Calculated properties

C15H11Cl2NO2 (P-1) was studied in r²SCAN+rVV10, where its energy above hull equals 260 meV/atom, its cohesive energy equals 5.14 eV/atom and its density equals 1.57 g/cm³.
LiYbPb (P-6m2) was studied in r2SCAN, where its nearest neighbours (Li–Pb) equals 2.81 Å, its nearest neighbours (Li–Yb) equals 3.19 Å and its nearest neighbours (Yb–Pb) equals 3.28 Å.